Zn6Sr3Sb2As4 (#12) | PBEsol | energy of mixing from SrZn2Sb2 and SrZn2As2 in the P-3m1 structure 10.89 meV/atom